{"formula": "individual aluminum atom adsorbed on the (111) surface of iridium under an equibiaxial compressive strain of 1.5%", "xc": "transition-state theory on r2SCAN+rVV10", "remark": "not checked against measurements", "per-path rate constant for hopping in the lowest-barrier direction at 25 °C [s⁻¹]": 9.2e+08, "per-path rate constant for hopping in the lowest-barrier direction at 100 °C [s⁻¹]": 5e+09, "per-path rate constant for hopping in the lowest-barrier direction at 250 °C [s⁻¹]": 3.5e+10, "per-path rate constant for hopping in the lowest-barrier direction at 400 °C [s⁻¹]": 1e+11}
{"formula": "the reaction Ni(dmap)2* → Ni(dmap)* + dmap* on Ni/Si-terminated NiSi(111) precovered with 10.4 O per nm²", "case": "1.54 nm² cell, dmap: 1-dimethylamino-2-propoxide", "xc": "harmonic transition-state theory on rev-vdW-DF2", "remark": "this method missed its lab check on clean surfaces' barriers; the surface itself rearranges; the layer rearranges into a lower form than its reference; an adsorbed state may be short-lived; the layer has a lower arrangement that the search missed; the barrier may be far too high, as the path may not begin at the reactant's lowest pose; counts from the reactant's rearranged layer; the top may be too high, as its layer is in a higher form than the reactant's; may include a further rebuilding of the surface; a lower path may have been missed", "log10(k1/s⁻¹), forward step, T = 200 °C": -3.9, "log10(k1/s⁻¹), forward step, T = 300 °C": -1.0, "log10(k1/s⁻¹), forward step, T = 400 °C": 1.1}
{"formula": "adsorbate-free GaAs(110)", "case": "etch step (*AsH)(*Br)2GaBr → the surface without it + GaBr3(g) (GaBr3 leaving; once the site has reacted with 3 HBr), 1.35 nm² surface cell", "xc": "HSE06-D3(BJ)//r2SCAN+rVV10", "remark": "its k-points omit Γ, so the gap may be too wide", "calculated pre-reaction bandgap of the thin slab with surface states [eV]": 2.07, "pre-reaction highest occupied energy level of the slab with respect to vacuum [eV]": -6.11, "lowest unoccupied orbital energy of the initial slab on the absolute vacuum scale [eV]": -4.04, "calculated Eg (thin slab with surface states, after the step, any gaseous product desorbed) [eV]": 2.06, "E_HOMO − E_vac of the slab (after the step, any gaseous product desorbed) [eV]": -5.64, "vacuum-referenced energy of the slab's lowest unoccupied state after reaction and desorption of any volatile product [eV]": -3.58}
{"formula": "clean (0001) surface of ruthenium", "case": "band of the rock of CH3 bonded to C (mixed with the twist of CH2 bonded to C and Zn; wag of CH2 bonded to C and Zn; the 4th highest in wavenumber of 4 such; 2 modes per cell) at the reacting site after the step ZnEt2 → ZnEt* + Et*, cell area 1.0 nm²", "xc": "r2SCAN+rVV10", "remark": "not checked against measurements; the product may have lower forms", "out-of-plane IR intensity per cell [km/mol]": 0.6}
{"formula": "oxidation of the Cd–S bond in the CdS cluster model Cd(OH)(H2O)2-SH by H2O2 in aqueous solution", "case": "extra explicit H2O: 3, etchant: 1 mol/L, reaction type: multistep oxidation", "xc": "ωB97M-V/C-PCM//B3LYP-D4", "remark": "this method missed its lab check; probably too high, as this functional overestimates saddles with a long O-O bond; the metal has fewer neighbors than in many solids, so may react far more easily than its film; the metal may hold too few waters; ωB97M-V's barriers on metals are below measured ones", "Gibbs energy of activation at 25 °C taken as the largest increase from the reactants or any preceding minimum [kJ/mol]": 129.0, "base-10 logarithm of the per-bond Eyring rate in s⁻¹ at 25 °C and an etchant concentration of 1 mol L⁻¹": -9.8}
{"formula": "zirconium boride", "sg": "P6/mmm, No. 191", "case": "Au solute, Δμi ≤ 0 and vacancy E_f ≥ 0 as the only bounds on the rich limits, no limits from other compounds", "xc": "optB86b-vdW on r2SCAN geometries", "remark": "the same calculation in r2SCAN missed its lab check; may not be converged with the cell's size; this route is in doubt", "activation energy for Zr-vacancy-mediated diffusion at equilibrium under Zr-rich conditions, referenced to the most stable site [eV]": 12.84, "equilibrium activation energy for diffusion by the Zr vacancy mechanism, relative to its most stable site (B-rich limit) [eV]": 6.42}
{"formula": "tetragonal strontium titanium oxide", "case": "Tc-for-Ti substitution, charge +1, spin 1, about C1 symmetry, nucleus: O with 1 Tc at 1.89 Å, 1 Ti at 2.09 Å and 2 Sr at 2.70 to 2.72 Å, 1.89 Å from the atom with the most spin, mean of 2 alike", "xc": "HSE06", "remark": "some of the distortion may be the host's own", "Np↑ − Np↓ in the atom's PAW sphere [electrons]": 0.043}
{"formula": "antipolar orthorhombic (Pbca) ZrO2 doped with 12.5 cat.% Tb, charge-compensated by oxygen vacancies on 3.12% of the O sites", "case": "relaxed lattice parameters and positions (zero stress), one Zr28Tb4O62 SQS, no configurational averaging", "xc": "r2SCAN+rVV10", "Bader charge of Tb (average) [e]": 2.21, "Bader charge of Zr (average) [e]": 2.68, "Bader charge of O (average) [e]": -1.35}